DFT results

bare tungsten(110), reaction [C5H14NSi]* + Hf(NMe2)4 → NMe2* + [C5H14NSi]Hf(NMe2)3* (Hf(NMe2)4 = tetrakis(dimethylamido)hafnium) at a full inhibitor layer of (dimethylamino)trimethylsilane (bound by SiMe3(NMe2) → SiC5H14N* + ½ H2; 2.0 per nm²), in-plane cell area 1.48 nm² / r2SCAN+rVV10 (remark: not checked against measurements) / transition-state energy relative to the separated reactants: 1.69 eV / surface reaction barrier starting from the adsorbed state: 2.38 eV / adsorbed-product state energy with respect to the isolated reactants: 0.25 eV
CO + bare siloxane-terminated α-quartz SiO2(0001) system, coverage 0.70 × 10¹⁴ cm⁻², molecular state / rev-vdW-DF2//r2SCAN+rVV10 (remark: not checked against measurements) / adsorption energy (negative if bound): -0.12 eV
gas-phase dissociative electron attachment e⁻ + SiH2(OEt) → SiH(OEt) + H⁻ / PBE0-D3(BJ)//ωB97X-D3(BJ) (remark: not checked against measurements) / thermochemical threshold E_th(0 K): 1.80 eV
initially bare monoclinic HfO2(-111), then modified (O replaced by 2 Cl: 0.8 per nm²), recoil ejection of Cl from the surface, PKA: Cl with 2 Cl–Hf bonds to the surface, depth from topmost atom: 0.20 Å, E_PKA = 6.731 eV, direction: outward normal, cell: 1.31 nm², temperature: 0 K, one trajectory / r2SCAN molecular dynamics (remark: the fragment may still share charge with the slab where its flight was stopped) / peak retarding force on the recoiling chlorine atom: 2.16 eV/Å / outward normal displacement of Cl at peak force: 0.79 angstrom / exit angle relative to the surface normal as the chlorine breaks free: 10 degrees / in-plane kinetic energy of Cl on leaving the surface: 0.06 eV / slab kinetic energy as the Cl atom clears the surface: 0.17 eV / maximum slab-atom displacement d_max as the Cl clears the surface: 0.23 angstrom
bare Mo(110) versus amorphous HfO2 with 6.7 OH per nm², initial uptake of MoO2Br2 with no inhibitor, precursor at 10 Pa / transition-state theory on r2SCAN+rVV10 (no better than guessing on published processes) (remark: this method missed its lab check on sticking probabilities; first steps on ideal surfaces, not a film's selectivity; one patch of a glass that a learned potential made; this approach missed its lab check on selectivity; uptake on Mo(110) may be too high) / log10 of the Mo(110)/HfO2 uptake rate ratio at 250 °C: 0.0 / log10 of the Mo(110)/HfO2 uptake rate ratio at 400 °C: 0.0 / log10 of the Mo(110)/HfO2 uptake rate ratio at 550 °C: 0.0
amorphous oxide of Ga and Zn in the atomic ratio 2:1, Ga atom (bonded to 4 O; 1.84 Å from the defect) at an O vacancy (charge +2; the missing O was bonded to 2 Ga and 2 Zn; nearest metals Ga at 1.8 Å, Zn at 2.3 Å, Zn at 2.6 Å, Ga at 2.6 Å and Zn at 3.0 Å) / HSE06 on r2SCAN geometries (remark: such values missed their lab check; a learned potential made the glass; includes a lasting rearrangement of the glass) / ⁷¹Ga quadrupolar coupling constant C_Q: -17.4 MHz
reaction Al(CH3)3(g) + 1/3 [CuI]3(g) → Cu(s) + Al(CH3)2I(g) + CH3(g) / ωB97M-V with measured sublimation enthalpies (remark: this method missed its lab check) / change in enthalpy on reaction, ΔH, at 298 K: 0.96 eV
Si in No. 227, brittle cleavage along a (100) sheet of In solutes occupying Si lattice sites, 1 In per 4 primitive in-plane unit cells (planar density 1.69 × 10¹⁴ cm⁻²), electrically neutral cell, fracture plane between layers initially 1.36 Å apart / r²SCAN / unrelaxed separation energy at an opening displacement of 0.25 Å: 0.237 J m-2 / unrelaxed separation energy at an opening displacement of 0.45 Å: 0.677 J m-2 / unrelaxed separation energy at an opening displacement of 0.65 Å: 1.227 J m-2 / unrelaxed separation energy at an opening displacement of 0.9 Å: 1.939 J m-2 / unrelaxed separation energy at an opening displacement of 1.4 Å: 3.015 J m-2 / unrelaxed separation energy at an opening displacement of 2.2 Å: 3.851 J m-2
the gas-phase dissociative ionization e⁻ + guan → (CH3)2NCNCH(CH3)2⁺ + NiPr + 2 e⁻, parent molecule: the neutral radical of the N,N'-diisopropyl-2-dimethylamidoguanidinato ligand / ωB97M-V//ωB97X-D3(BJ) (remark: not checked against measurements) / thermochemical threshold E_th(0 K): 8.66 eV
gas-phase ion-pair formation e⁻ + PMe2Ph → PMePh⁺ + CH3⁻ + e⁻ / B2GP-PLYP-D3(BJ)//ωB97X-D3(BJ) (remark: not checked against measurements) / thermochemical threshold E_th(0 K): 10.06 eV
gas-phase dissociation MoOCl(NEt2) → MoOCl + NEt2 / PBE0-D3(BJ)//ωB97X-D3(BJ) (remark: not checked against measurements; a ground state's spin is unsure) / D_0: 3.30 eV
alpha-GaN, H_i–Ge_Ga, total magnetic moment 1 μB for q = +1 and 0 μB for q = 0, metastable configuration at q = +1 / DD-r2SCAN (remark: one charge is never the lowest (negative U); the pair isn't bound at some charges; such barriers missed their lab check, and real ones can be far lower) / classical electron capture barrier at charge +1 from the configuration coordinate diagram: 0.17 eV / nonradiative electron capture barrier in the Marcus approximation, charge state +1 before capture: 0.20 eV / ΔE_b for hole capture, q = 0 (classical, from potential energy curves along the configuration coordinate): 0.10 eV / hole capture barrier from Marcus theory (initial charge state 0): 0.02 eV